DFT results

r2SCAN predicts that the (0 0 1) Ti3CuAl2 surface [P2/m] (20.5 Å thick film) has a density of states within about 0.2 eV of the Fermi level of 1.038 states/eV per atom.

HSEsol predicts that the (11-20) Y3PdAg2 surface [P-3m1] (5.0 Å thick film) (remark: doubtful: it includes the strain energy of another functional's geometry) has a surface energy of 1.07 J/m2.

SCAN predicts that BaCaCoWO6 [F-43m] has a density of states within about 0.4 eV of the Fermi level of 0.317 states/eV per atom, a spin polarisation near the Fermi level of -99.43 % and a largest spin moment on one atom of 2.662 μB.

PBEsol+D3(BJ) predicts that the (0 0 1) RbSnCl2I surface [P21/m] (8.2 Å thick film) has an electron affinity of 3.08 eV.

optPBE-vdW gives a Hf substitutional on Y (Hf_Y) (site 2 of 2) in Y3GeTe2 [C2/m] (substitution level 1/18) (remark: doubtful: it includes the strain energy of another functional's geometry) a substitution energy of 1.92 eV.

r2SCAN predicts that the (11-20) Cd2HgSe2Te surface [P3m1] (4.4 Å thick film) has a calculated smallest direct gap of 2.025 eV.

r2SCAN predicts that a (010) film of Ag3O4 (about 9 Å thick) has a density of states within about 0.2 eV of the Fermi level of 0.584 states/eV per atom.

PBEsol gives Li substituting for Cu in 2H-YCuO2 [P63/mmc] (1 in 8) a substitution energy of -2.01 eV.